Calculated properties

formula & space group & theory & CIELAB lightness & CIELAB a* & CIELAB b* & chroma (C*ab) \\
\hline
Sc2Pt4Si3 & Cmce & r2SCAN meta-GGA & 74 & 2 & 4 & 4 \\
intermetallic MgPdSn & F-43m & r2SCAN meta-GGA & 93 & -14 & 56 & 58 \\
mercury tin selenide (HgSnSe) & Cmcm & r2SCAN+rVV10 & 77 & 0.00 & -3 & 3 \\
intermetallic Hf₂AuAl₂ & C2/m & r2SCAN meta-GGA & 76 & 1 & 8 & 8 \\
Ti2MoIr & Fm-3m & r2SCAN meta-GGA & 81 & 1 & 2 & 3 \\
Zn4Al & I4/m & r2SCAN meta-GGA & 93 & 10 & 6 & 11 \\
YNi4Ga & P-6m2 & r2SCAN meta-GGA & 82 & 2 & 7 & 8 \\
lanthanum palladium antimonide (LaPd₆Sb₄) & P-6m2 & r2SCAN meta-GGA & 74 & 4 & 5 & 6 \\